When interstitial F in amorphous InGaZnO4 (at a site where it rests at charge -1 as a fluoride ion, with F bonded to Ga at 1.94 Å, Zn at 2.00 Å, Fermi level at the conduction band minimum, against ½F2) is calculated with HISS (remark: a learned potential made the glass; not checked against measurements; one site in one model; includes a lasting rearrangement of the glass), the formation energy (charge -1) is -3.84 eV.
When Be-substituted cubic BN (F-43m) ([Be] = 5.3×10²¹ cm⁻³, 6.25% of B sites) (periodic dopants in the neutral charge state, lattice vectors of the r2SCAN-relaxed undoped host, spin-orbit effects omitted) is calculated with r²SCAN (remark: not checked against measurements), the shift of the valence band edge on doping (aligned at the host's cores) is 0.198 eV, the spectral weight kept by the valence band edge is 95 %, the share of the valence band edge on Be is 2.5 %, the shift of the conduction band edge on doping (aligned at the host's cores) is 0.207 eV, the spectral weight kept by the conduction band edge is 99 % and the share of the conduction band edge on Be is 3.1 %.
When a Zn atom (with a share of the trapped electrons; neighbours O at 1.98, 2.04 and 2.14 Å; nearest metal Ga at 2.43 Å; 1.54 Å from the defect) at an O vacancy holding one H (charge -1; as H on metal; the missing O was bonded to 1 Ga and 2 Zn; nearest metals Zn at 1.5 Å, Ga at 1.6 Å, Zn at 1.9 Å, Ga at 3.2 Å and Zn at 3.2 Å) in non-crystalline Ga-Zn oxide of metal composition Ga:Zn = 1:2 is calculated with r²SCAN ΔSCF (remark: not checked against measurements; a learned potential made the glass; metals trap two of the electrons, and in HSE06 such forms are almost never as stable as charge +1; without the cell's charged background, about 0.2 eV higher per unit of positive charge), the core-level Zn 2p binding-energy shift (relative to its element's mean in the defect-free film) is -0.30 eV.
We ran LAK ΔSCF on r²SCAN geometries on an O atom (of a hydroxyl; neighbours In at 2.26 Å (which has 5 O), In at 2.27 Å (6 O), In at 2.37 Å (6 O); H at 0.978 Å; 0.98 Å from the defect) at interstitial H (charge +1; as a hydroxyl; nearest metals In at 2.6 Å, In at 2.7 Å, In at 2.7 Å, In at 2.8 Å and In at 2.9 Å) in non-crystalline In-Zn oxide of metal composition In:Zn = 1:1 (remark: a learned potential made the glass; without the cell's charged background, about 0.2 eV higher per unit of positive charge) and found that its core-level O 1s binding-energy shift (relative to its element's mean in the defect-free film) is 2.19 eV.
When an O atom (bonded to 3 In and 1 Ga; 3.58 Å from the defect) at an O vacancy holding two H (charge 0; as two H on metals; the missing O was bonded to 1 In and 2 Zn; nearest metals Zn at 1.9 Å, In at 2.1 Å, Zn at 2.1 Å, Zn at 2.8 Å and Zn at 3.0 Å) in amorphous indium gallium zinc oxide with an atomic ratio of In:Ga:Zn = 5:1:6 is calculated with HSE06 on r²SCAN geometries (remark: such values missed their lab check; a learned potential made the glass; includes a lasting rearrangement of the glass), the quadrupole coupling C_Q of ¹⁷O is -1.87 MHz.
When the band of the C-H stretch of CH bonded to two C (2 modes per cell) at the reacting site after the step Si-H* + Ir(acac)3 → Si-Ir(acac)2* + Hacac on H-saturated Si(100)-2×1 (two H per dimer, one on each Si) (in-plane cell area of 1.2 nm²) is calculated with r²SCAN+rVV10 (remark: not checked against measurements; the product may have lower forms), the infrared intensity (per cell, field normal to the surface) is 3.1 km/mol.
When the aqueous cleavage of the Si-Si bond of SiH(OH)-SiH₂ in the ring SiH(OH)(SiH₂)₅ (a cluster model of amorphous silicon) by HF₂⁻ (plus 3 explicit H2O, etchant conc. 1 M, proceeding associatively) is calculated with LC-ωPBE-D3(BJ)/SMD//B3LYP-D4 (remark: this method missed its lab check; the change with temperature is unreliable), the log10 of the Eyring rate per bond in s⁻¹ (80 °C, 1 mol/L of etchant) is -0.1.
We ran DD-r²SCAN on the N-Zn pair (N_O–Zn_Al) in corundum (aluminum oxide) (global-minimum configuration found for each charge state) (remark: the supercell may bias an open shell's anisotropy; not checked against measurements) and found that its slope of the formation energy with tensile biaxial strain in the (001) plane (charge 0) is -209 meV/%, its slope of the formation energy with tensile strain under uniaxial stress along [100] (charge 0, minimum over orientations) is -98 meV/% and its slope of the formation energy with tensile strain under uniaxial stress along [100] (charge 0, maximum over orientations) is -58 meV/%.
We ran HSE06 on Cu on La's site in hexagonal La2O3 (P-3m1) (net spin 0 μB at charge 0 and 1 μB at charge -1) (remark: it has rearranged away from the named sites) and found that its transition level above valence band (0/-1) is 1.51 eV and its transition level below conduction band (0/-1) is 3.72 eV.
When a single Os adatom on Cu(110) is calculated with PBEsol (remark: the same calculation in r2SCAN+rVV10 missed its lab check on barriers; the adatom is metastable, as it's lower once it enters or rearranges the surface), the barrier for exchange with a surface atom is 0.244 eV.
We ran rev-vdW-DF2 on the band of the O-H stretch of hydrogen-bonded OH bonded to three Mg (the higher in wavenumber of 2 such; one mode per cell) at the reacting site after the step O-H* + Hf(NMe2)4 → O-Hf(NMe2)3* + HNMe2 on MgO(111) covered with bridging OH at 13.1 per square nanometre (in-plane cell area of 0.9 nm²) (remark: such values missed their lab check in r2SCAN+rVV10; the product may have lower forms) and found that its harmonic wavenumber is 3464 cm-1.
We ran PBEsol on the band of the rock of NH2 bonded to Si (one mode per cell) at the reacting site before the step N-HfCl3* + N2H4 → N-HfCl2(NHNH2)* + HCl (earlier: HfCl4 binds at N-H and loses Cl as HCl) on β-phase Si₃N₄ (0001) surface with areal densities of 6.0 NH₂/nm² and 6.0 NH/nm² (in-plane cell area of 1.5 nm²) (remark: not checked against measurements; less sure, as it couples to atoms that were held) and found that its infrared intensity (per cell, field normal to the surface) is 59 km/mol.
We ran HSE06 on r²SCAN geometries on a Zn atom (bonded to 4 O; 2.35 Å from the defect) at an O vacancy holding one H (charge -1; as H on metal; the missing O was bonded to 1 In and 2 Zn; nearest metals Zn at 1.6 Å, Zn at 1.8 Å, In at 1.8 Å, Zn at 2.8 Å and In at 2.9 Å) in amorphous In-Ga-Zn oxide (In:Ga:Zn = 1:1:4) (remark: such values missed their lab check; a learned potential made the glass; metals trap two of the electrons, and in HSE06 such forms are almost never as stable as charge +1) and found that its quadrupole coupling C_Q of ⁶⁷Zn is 13.3 MHz.
We ran PBEsol on Si transport along the (11-24)/[1-100] symmetric tilt grain boundary in hexagonal close-packed Ru (remark: the same calculation in r2SCAN missed its lab check) and found that its segregation energy from its most stable site in bulk Ru (negative if bound) is -1.16 eV.
When an O atom (bonded to 2 Si at 1.61 to 1.63 Å with an angle of 147°; 2.6 Å into the amorphous SiO2 from the Si0.5Ge0.5/SiO2 interface at the channel's lower face) in a stack of HfO2/SiO2 on Si0.5Ge0.5(001) strained to Si is calculated with PBEsol ΔSCF on HSE06 geometries (remark: atoms' shifts narrowly missed their lab check; one small model of the interface; the alloy is an ordered stand-in), the core-level O 1s binding-energy shift (relative to the mean line inside the amorphous SiO2 on the channel's upper face) is -0.08 eV, the initial-state part of the O 1s shift (relative to the mean line inside the amorphous SiO2 on the channel's upper face) is 0.01 eV and the final-state (screening) part of the O 1s shift (relative to the mean line inside the amorphous SiO2 on the channel's upper face) is -0.09 eV.
When the gas-phase dissociative electron attachment e⁻ + MnCp(CO)2(NH3) → Mn(CO)2(NH3)⁻ + Cp is calculated with PBE0-D3(BJ)//ωB97X-D3(BJ) (remark: not checked against measurements; the double hybrid and the other functionals disagree; a ground state's spin is unsure), the thermochemical threshold energy at 0 K is 3.12 eV.
When the reaction O-H* + O-BCl2* → (O)2BCl* + HCl (later ligand exchange; following O-H* + BCl3 → O-BCl2* + HCl; the grafted B is bonded to two O of the surface) on hydroxylated monoclinic HfO2(001), with 7.6 bridging OH per nm² (1.06 nm² cell) is calculated with r²SCAN+rVV10 (remark: the initial surface has a lower form), the highest occupied level of the slab (before the step, relative to vacuum) is -7.47 eV and the lowest unoccupied level of the slab (before the step, relative to vacuum) is -3.07 eV.
When Osᵢ diffusion in nickel disilicide (NiSi₂) (#225) is calculated with RPBE on r²SCAN geometries (remark: not checked against measurements), the migration barrier (in all three dimensions) is 3.89 eV and the solution energy at the highest saddle (against bulk Os) is 4.53 eV.
We ran r²SCAN+rVV10//rev-vdW-DF2 on AlH(CH₃)Cl adsorbed on Al/Cu-terminated η2-CuAl(001) (axes b < c < a) (remark: the same calculation in rev-vdW-DF2 missed its lab check on binding energies) and found that its harmonic free energy of adsorption at 10 Pa (200 °C) is -0.91 eV, its harmonic free energy of adsorption at 10 Pa (300 °C) is -0.64 eV and its harmonic free energy of adsorption at 10 Pa (400 °C) is -0.37 eV.
When Pca2₁ HfO₂ with 12.5% Al on cation sites, compensated by vacancies on 3.12% of O sites (coherent with the (001) plane of the polar phase at 0% biaxial strain, in its own most stable orientation, one SQS supercell (Hf₂₈Al₄O₆₂)) is calculated with r²SCAN (remark: not checked against measurements; a more distorted form of the stress-free polar phase is lower), the energy relative to the polar Pca21 film is 0.0 meV per formula unit.
When (100)-oriented t-ZrO₂ (P42/nmc) between two iridium (110) electrodes shorted together (8 cation monolayers, lattice of the polar phase, pc indices, fourfold axis in the plane, pointing along the polar phase's long axis, fcc Ir pseudomorphically strained to the film, abrupt interfaces, one domain) is calculated with r²SCAN+rVV10 (remark: not checked against measurements), the energy relative to the same capacitor with a polar film is 40 meV per formula unit and the part of the energy relative to the polar capacitor that comes from the two interfaces and the field is 0.06 J/m².
When a surface Ti atom (bonded to 8 Si, and to Cl of the adsorbate; 0.1 Å above the adsorbate-free surface's top heavy atom; one of 2 alike) beside reacted MoOCl4 (split into Cl2Mo (on Si and Ti), O (on Si and Ti) and 2 × Cl (on Ti)) on bare C54-TiSi2(001) (coverage 0.64 per nm²) is calculated with r²SCAN+rVV10 (remark: the thin slab distorts; the surface is metastable, as it has a lower form; other products may be lower), the shortest bond length Ti-Si is 2.58 Å, the longest bond length Ti-Si is 2.92 Å and the bond length Ti-Cl (to the adsorbate) is 2.26 Å.
We ran LAK on r²SCAN geometries on a Zn atom (bonded to 4 O; 3.55 Å from the defect) at an O vacancy (charge +2; the missing O was bonded to 2 Ga and 2 Zn; nearest metals Ga at 1.9 Å, Zn at 2.4 Å, Ga at 2.4 Å, Zn at 2.5 Å and Zn at 3.6 Å) in amorphous In-Ga-Zn oxide (In:Ga:Zn = 2:1:3) (remark: such values missed their lab check; a learned potential made the glass; includes a lasting rearrangement of the glass; the sign means little, as η is near 1) and found that its quadrupole coupling C_Q of ⁶⁷Zn is 23.8 MHz.
When one Kr atom in Ta₂O₅ in non-crystalline form is calculated with r²SCAN+rVV10 (remark: not checked against measurements; a learned potential made the glass; in some cells one of the path's saddles is unconfirmed, so the barrier may be too low, or the energy may include a settling of the glass), the barrier to permeation (highest point of the easiest path through the glass, relative to the free gas, median over 5 cells) is 3.70 eV, the barrier to permeation with zero-point energy (highest point of the easiest path through the glass, relative to the free gas, median over 5 cells) is 3.72 eV, the barrier to diffusion (highest point of the easiest path through the glass, relative to the lowest site, median over 5 cells) is 3.23 eV and the barrier to diffusion with zero-point energy (highest point of the easiest path through the glass, relative to the lowest site, median over 5 cells) is 3.24 eV.
When a Ga atom (neighbours O at 1.91, 1.92 and 2.04 Å; H at 1.53 Å; nearest metal Ga at 3.15 Å; 1.53 Å from the defect) at an O vacancy with one H 2.5 Å away (charge -1; as H on metal; the missing O was bonded to 2 Ga and 1 Zn; the metals nearest to the vacant site are Ga at 1.4 Å, Zn at 1.6 Å, Ga at 2.9 Å, Ga at 3.4 Å and Zn at 3.4 Å) in amorphous indium gallium zinc oxide with an atomic ratio of In:Ga:Zn = 2:3:1 is calculated with LAK on r²SCAN geometries (remark: such values missed their lab check; a learned potential made the glass; metals trap two of the electrons, and in HSE06 such forms are almost never as stable as charge +1; the sign means little, as η is near 1), the quadrupole coupling C_Q of ⁷¹Ga is -33.1 MHz and the field-gradient asymmetry η is 0.93.
When a C atom (in CO; bonded to O, and to Ir of the surface) of reacted Cr(CO)6 (split into C4CrO4 (on Ir), CO2 (with O from the slab, with no bond to the surface) and CO (on Ir)) on (2×2) phase of fcc-site O on Ir(111) at 1/4 ML coverage (adsorbed at a surface density of 0.98 × 10¹⁴ per cm²) is calculated with r²SCAN+rVV10 (remark: other products may be lower), the bond length C-O is 1.15 Å, the bond length C-Ir (to the surface) is 1.84 Å and the height above the adsorbate-free surface's top heavy atom is 0.8 Å.
We ran RPBE//rev-vdW-DF2 on the reaction Co(EtCp)2(g) + H2(g) + 2 SiH4(g) → CoSi2(s) + 7 C2H4(g) (remark: this method missed its lab check, putting depositions too far uphill) and found that its electronic reaction energy is -0.84 eV, its reaction free energy with each gas at 1 bar (200 °C) is -3.00 eV, its reaction free energy with each gas at 1 bar (300 °C) is -3.53 eV and its reaction free energy with each gas at 1 bar (400 °C) is -4.05 eV.
When subsurface O interstitial in Ni-terminated δ-Ni₂Si(100) (axes b < a < c, 1.9 O atoms/nm², most stable site up to 2.15 Å deep) is calculated with r²SCAN+rVV10 on rescaled rev-vdW-DF2 geometries (remark: the same calculation in rev-vdW-DF2 missed its lab check on pure metals; the clean slab may be magnetic; a whole plane shifted sideways, so it may depend on the slab's size), the absorption energy (O taken from gaseous H2O minus H2, negative if exothermic) is 2.15 eV.
When a Zn atom (bonded to 4 O; 3.89 Å from the defect) at interstitial H (charge -1; as H on metal; nearest metals Zn at 1.6 Å, Ga at 1.9 Å, Ga at 2.7 Å, Zn at 2.7 Å and Zn at 3.6 Å) in amorphous In-Ga-Zn oxide (In:Ga:Zn = 1:3:2) is calculated with HSE06 on r²SCAN geometries (remark: such values missed their lab check; a learned potential made the glass; usually not the lowest form at this charge), the quadrupole coupling C_Q of ⁶⁷Zn is -22.9 MHz.
When an O atom (bonded to 3 In; 3.39 Å from the defect) at interstitial H (charge -1; as a hydroxyl; nearest metals Zn at 2.5 Å, In at 2.6 Å, In at 2.6 Å, In at 2.7 Å and In at 3.1 Å) in non-crystalline In-Zn oxide of metal composition In:Zn = 5:1 is calculated with r²SCAN (remark: not checked against measurements; a learned potential made the glass; it may ionize in a larger cell; metals trap two of the electrons, and in HSE06 such forms are almost never as stable as charge +1; includes a lasting rearrangement of the glass; without the cell's charged background, about 0.2 eV higher per unit of positive charge; with the core hole its sign may differ), the initial-state O 1s binding-energy shift (relative to its element's mean in the defect-free film) is -0.03 eV and the initial-state O 1s binding-energy shift (relative to the same atom without the defect) is -0.46 eV.
When the Zr-vacancy pair (Zr_Al–V_Al) in wurtzite aluminum nitride (charge 0, spin 1, about Cs symmetry, nucleus: N with 2 Al at 1.81 Å and 1 Zr at 1.95 Å, 3.31 Å from the atom with the most spin) is calculated with HSE06, the principal ¹⁴N hyperfine value (smallest in size) is 1.34 MHz, the principal ¹⁴N hyperfine value (middle in size) is 1.69 MHz, the principal ¹⁴N hyperfine value (largest in size) is 4.38 MHz and the core-polarization part of the isotropic ¹⁴N hyperfine coupling is -1.01 MHz.
When SiHMe3 adsorbed on Si0.5Ge0.5(100), with OH on each dimer's Si and H on its Ge, on alternate sides of the row (coverage 0.82 × 10¹⁴ cm⁻², molecular state) is calculated with rev-vdW-DF2//r²SCAN+rVV10 (remark: not checked against measurements; one random arrangement of the alloy; at best metastable, as a reacted form is lower in r2SCAN+rVV10), the adsorption energy (negative if bound) is -0.36 eV.